According to r²SCAN, the (103) face of Hg-1212 (Hg-1212) (top layer half a layer of CaHg, then CuO) has a specific surface energy of 0.94 J/m². At the r²SCAN level, the (01-12) face of rhombohedral K2Sn2O3 (space group R-3m, #166) (top layer half a layer of K2O, then Sn2O2) shows a specific surface energy of 0.59 J/m². According to r²SCAN+U, the (110) face of orthorhombic La3VO6 (space group Cmc21, #36) (top layer O, then La, O and V) has a specific surface energy of 0.79 J/m². At the r²SCAN+rVV10 level, the (0001) face of trigonal InSb2Se3 (space group P-3m1, #164) (top layer Se, then In) shows a specific surface energy of 0.14 J/m². According to r²SCAN, the (20-1) face of monoclinic NiPt (space group C2/m, #12) (top layer Ni, then Pt) has a specific surface energy of 1.87 J/m². At the r²SCAN level, the (001) face of tetragonal Zn5SeS4 (space group I-4m2, #119) (top layer half a layer of Zn, then S, Zn, S, Zn and Se) shows a specific surface energy of 0.77 J/m². According to r²SCAN, the (10-14) face of rhombohedral AgMgF3 (space group R-3c, #167) (top layer F, then AgMgF) has a specific surface energy of 0.71 J/m². At the r²SCAN level, the (10-11) face of hexagonal SrCuP (space group P63/mmc, #194) (top layer half a layer of Sr, then Cu) shows a specific surface energy of 0.91 J/m². At the r²SCAN+rVV10 level, the (102) face of tetragonal BaMgBiF (space group P4/nmm, #129) (top layer MgF, then Bi) shows a specific surface energy of 0.56 J/m². At the r²SCAN+rVV10 level, the (10-11) face of hexagonal Ca5As3 (space group P63/mcm, #193) (top layer half a layer of Ca, then As) shows a specific surface energy of 0.91 J/m². According to r²SCAN+rVV10, the (101) face of monoclinic PtNb8S20 (space group C2/m, #12) (top layer S, then 3 S) has a specific surface energy of 0.30 J/m². According to r²SCAN, the (100) face of monoclinic magnesium tetraphosphide (space group P21/c, #14) (top layer half a layer of Mg, then P) has a specific surface energy of 0.72 J/m². At the r²SCAN level, the (10-1) face of monoclinic Sr2NbN3 (space group C2/c, #15) (top layer SrNb, then N) shows a specific surface energy of 1.07 J/m². At the r²SCAN level, the (101) face of tetragonal CaZn2Al2 (space group I4/mmm, #139) (top layer half a layer of Ca, then Al) shows a specific surface energy of 1.24 J/m². At the r²SCAN+U level, the (10-12) face of trigonal LaCrTeO6 (space group P-31c, #163) (top layer 2 O, then 2 O and CrTe) shows a specific surface energy of 1.18 J/m². According to r²SCAN+U, the (101) face of monoclinic LaV(PO4)2 (space group C2, #5) (top layer 4 O, then P) has a specific surface energy of 0.81 J/m². According to r²SCAN+rVV10, the (11-1) face of monoclinic Rb2GeS3 (space group C2/m, #12) (top layer Rb, then S) has a specific surface energy of 0.24 J/m². At the r²SCAN level, the (100) surface of Ba2Cu2O5 (space group Pna21) (ending in O (out of BaO) over Cu, Ba (out of BaO) and O) shows a specific surface energy of 1.08 J/m². According to r²SCAN, the (10-10) face of trigonal niobium subcarbide (space group P-3m1, #164) (top layer Nb, then C) has a specific surface energy of 3.26 J/m². At the r²SCAN+rVV10 level, the (40-1) face of 1T''-vanadium ditelluride (top layer Te, then Te, V, Te and V) shows a specific surface energy of 0.41 J/m². At the r²SCAN+rVV10 level, the (101) face of tetragonal AgCd2GaSe4 (space group I-42m, #121) (top layer half a layer of Ag, then Se) shows a specific surface energy of 0.52 J/m². At the r²SCAN+rVV10 level, the (001) face of orthorhombic La3InTe2 (space group Immm, #71) (top layer LaTe, then LaIn) shows a specific surface energy of 0.86 J/m². At the r²SCAN level, the (10-11) face of rhombohedral TiTaC2 (space group R-3m, #166) (top layer half a layer of Ti, then C) shows a specific surface energy of 3.17 J/m². According to r²SCAN, the (103) face of ThCr2Si2-type BaRh2As2 (space group I4/mmm, #139) (top layer Rh, then As) has a specific surface energy of 0.75 J/m². At the r²SCAN level, the (10-10) face of hexagonal Mn3Ge (space group P63/mmc, #194) (top layer MnGe, then 2 Mn) shows a specific surface energy of 1.14 J/m². At the r²SCAN level, the (101) face of tetragonal zinc silicon nitride (space group I-42d, #122) (top layer half a layer of N, then Zn) shows a specific surface energy of 2.90 J/m². According to r²SCAN, the (001) face of monoclinic FeMo2S4 (space group C2/c, #15) (top layer half a layer of Fe, then S) has a specific surface energy of 0.68 J/m². At the r²SCAN level, the (102) face of tetragonal DyBi2O4Br (space group P4/mmm, #123) (top layer O, then O and Bi) shows a specific surface energy of 0.59 J/m². At the r²SCAN+U level, the (110) face of tetragonal TaVO4 (space group I41md, #109) (top layer 2 O, then TaV) shows a specific surface energy of 1.34 J/m². According to r²SCAN, the (0001) face of hP16-tungsten triboride (top layer half a layer of W, then 3 B) has a specific surface energy of 3.91 J/m². According to r²SCAN, the (10-12) face of hexagonal LaCuSi (space group P63/mmc, #194) (top layer CuSi, then 2 La) has a specific surface energy of 1.09 J/m². At the r²SCAN level, the (001) face of orthorhombic iron monoboride (space group Cmcm, #63) (top layer half a layer of FeB, then FeB) shows a specific surface energy of 3.02 J/m².